Computed values

Calculations on the ordered K₀.₅Rb₀.₅Au (110) surface [Fm3̄m] (11.6 Å film) with PBE+D3 yield a surface energy of 0.42 J/m².
Calculations on the InGaAl₂Sb₄ (010) surface [Cm] (4.4 Å film) with PBEsol yield a surface energy of 0.47 J/m².
With PBE, we obtain for the GdFeO3-type barium zirconium sulfide (001) surface (10.4 Å film) (remark: doubtful: it includes the strain energy of another functional's geometry) a surface energy of 0.52 J/m².
With Stillinger-Weber (force field), we obtain for the zinc-blende cadmium(II) sulfide (110) surface [F4̄3m] (8.3 Å film) a surface energy of 0.92 J/m².
With PET-OMat-S (machine-learned potential), we obtain for the PtPdSi₂ (100) surface [Pmn2₁] (5.3 Å film) a surface energy of 1.29 J/m².
With PET-MAD-S 1.6 (machine-learned potential), we obtain for the w-boron nitride (101̄0) surface [P6₃mc] (8.8 Å film) a surface energy of 2.17 J/m².
Calculations on the (101) surface of L10 MnGa [P4/mmm] (6.5 Å film) with PBEsol (remark: doubtful: it includes the strain energy of another functional's geometry) yield a surface energy of 1.70 J/m².
With EAM (force field), we obtain for the δ-Al₃Ni₂ (0001) surface (9.8 Å film) a surface energy of 1.36 J/m².
Calculations on the (111) surface of Co3Au [Pm-3m] (4.2 Å film) with EAM (force field) yield a surface energy of 1.60 J/m².
With r2SCAN, we obtain for the Cd₂P₃I (001) surface [C2/c] (11.1 Å film) a surface energy of 0.75 J/m².
With WC, we obtain for the (010) surface of thenardite (Na2SO4) [Fddd] (7.1 Å film) (remark: doubtful: it includes the strain energy of another functional's geometry) a surface energy of 0.55 J/m².
Calculations on the CdHgSeTe (112̄0) surface [R3m] (8.9 Å film) with MACE-MPA-0 (machine-learned potential) yield a surface energy of 0.12 J/m².
With r2SCAN, we obtain for the YHg (110) surface [Pm3̄m] (15.6 Å film) a surface energy of 1.01 J/m².
With r2SCAN, we obtain for the LaCo₂Ge₂ (101) surface [I4/mmm] (11.4 Å film) (remark: doubtful: it includes the strain energy of another functional's geometry) a surface energy of 1.50 J/m².
With PBE, we obtain for the (001) surface of ScGe [Cmcm] (9.3 Å film) (remark: doubtful: it includes the strain energy of another functional's geometry) a surface energy of 1.12 J/m².
With PBEsol, we obtain for the CuNiSeTe (112̄0) surface [R3m] (3.7 Å film) a surface energy of 0.40 J/m².
With PET-OMat-S (machine-learned potential), we obtain for the (100) surface of BaCoNiAs2 [I-4m2] (8.1 Å film) a surface energy of 0.59 J/m².
Calculations on the ordered Cd₀.₅Zn₀.₅S (112̄0) surface [P3m1] (7.9 Å film) with PBEsol yield a surface energy of 0.36 J/m².
Calculations on the ReGe₂ (100) surface [C2/m] (4.0 Å film) with r2SCAN+D3(BJ) (remark: doubtful: it includes the strain energy of another functional's geometry) yield a surface energy of 1.99 J/m².
With PBEsol, we obtain for the (100) surface plane of vanadium dioxide(R) (6.8 Å film) a surface energy of 0.79 J/m².
With PET-OMat-S+D3(BJ) (machine-learned potential), we obtain for the (11-20) surface of wurtzite MgSe [P63mc] (4.2 Å film) a surface energy of 0.55 J/m².
With rVV10, we obtain for the (010) surface plane of bismuth antimonide (BiSb) [P2₁/m] (9.0 Å film) (remark: doubtful: it includes the strain energy of another functional's geometry) a surface energy of 0.50 J/m².
Calculations on the GeTi₂O₆ (001) surface [C2] (5.9 Å film) with PBEsol yield a surface energy of 1.56 J/m².
Calculations on the (100) surface of TaVN2 [Imm2] (7.1 Å film) with PBEsol yield a surface energy of 3.43 J/m².
With LDA, we obtain for the CdHgSSe (112̄0) surface [P3m1] (4.2 Å film) (remark: doubtful: it includes the strain energy of another functional's geometry) a surface energy of 0.36 J/m².
Calculations on the GeSi₂N₄ (010) surface [P2₁/m] (7.4 Å film) with rev-vdW-DF2 (remark: doubtful: it includes the strain energy of another functional's geometry) yield a surface energy of 2.70 J/m².
Calculations on the (110) surface plane of sodium iron trifluoride (NaFeF₃) [Cmcm] (6.0 Å film) with PBE yield a surface energy of 0.32 J/m².
Calculations on the CoCu (112̄0) surface [P6̄m2] (7.4 Å film) with MACE-MPA-0 (machine-learned potential) yield a surface energy of 1.81 J/m².
With PBE, we obtain for the delta-dinickel silicide (100) surface (9.8 Å film) (remark: doubtful: it includes the strain energy of another functional's geometry) a surface energy of 1.77 J/m².
Calculations on the (010) surface plane of indium monotelluride (InTe) [C2/m] (6.7 Å film) with PET-MAD-S 1.6+D3(BJ) (machine-learned potential) yield a surface energy of 0.61 J/m².
Calculations on the MnFe₂ (001) surface [Fmmm] (12.1 Å film) with PET-OMat-S (machine-learned potential) yield a surface energy of 2.49 J/m².
Calculations on the (110) surface of Ti2N2O [Cmc21] (5.1 Å film) with SevenNet-0 (machine-learned potential) yield a surface energy of 0.92 J/m².